First-principles data

When NbAsP in No. 8 (under uniaxial strain of -2.25% in the [010] direction) is calculated with PW91, the density of states within about 0.4 eV of the Fermi energy is 0.157 states/eV per atom.
When HfZrTi4N6 in C2/m (+0.8% uniaxial strain along [001]) is calculated with GGA-PBEsol, the density of states within about 0.4 eV of the Fermi energy is 0.370 states/eV per atom, the strain energy per atom is 0.847 meV per atom and the axial stress under uniaxial loading (tensile positive) is 3.284 GPa.
When Li3V3NbO8 in No. 12 is calculated with GGA-PBE, the density of states within about 0.4 eV of the Fermi energy is 0.417 states/eV per atom, the spin polarisation near the Fermi level is 14.96 % and the maximum local spin moment is 1.609 μ_B.
When FeNiO2 in No. 166 is calculated with DFT-LDA, the density of states within about 0.4 eV of the Fermi energy is 1.142 states/eV per atom, the spin polarisation near the Fermi level is -60.19 % and the maximum local spin moment is 3.600 μ_B.
When ZrTaSi in Pnma is calculated with WC, the density of states within about 0.4 eV of the Fermi energy is 0.550 states/eV per atom.
We ran DFT-LDA on NbMoReWS8 in No. 25 (+2% equibiaxial strain in (010)) and found that its density of states within about 0.4 eV of the Fermi energy is 0.336 states/eV per atom, its strain energy per atom is 9.899 meV per atom and its average of the two in-plane principal stresses (tension taken as positive) is 4.691 GPa.
When CaHfAu10 in No. 191 (at the lattice parameters of CaHfPd10) is calculated with vdW-DF2, the density of states within about 0.4 eV of the Fermi energy is 0.434 states/eV per atom.
When Ti7C2N5 in No. 12 (C2/m-type order, 43% pairs of dissimilar atoms) is calculated with GGA-PBEsol, the density of states within about 0.4 eV of the Fermi energy is 0.341 states/eV per atom and the energy measured from that of the C2/m ordering with an unlike-pair fraction of 52% is 3.559 meV per atom.